Simulation summary

Compound & Case & Theory & Remark & Isotropic hyperfine parameter A$_{iso}$ of ¹⁴N [MHz] & Nitrogen-14 anisotropic hyperfine parameter (A∥ − a)/2 [MHz] & Quadrupolar coupling constant C$_Q$ for nitrogen-14 [MHz] & Electric field gradient asymmetry parameter & Voronoi atomic spin population ρ [electrons] & s-orbital spin population in the atom's PAW sphere [electrons] \\
\hline
hexagonal GaN & As–F defect pair ($\mathrm{As_{N}}$–$\mathrm{F_{i}}$), charge 0, spin 1/2, about Cs symmetry, nucleus: N with 4 Ga at 1.92 to 1.98 Å, 3.17 Å from the atom with the most spin & hybrid DFT (HSE06) & this charge is never the stable one & 16.2 & 5.30 & 0.47 & 0.61 & 0.101 & 0.007 \\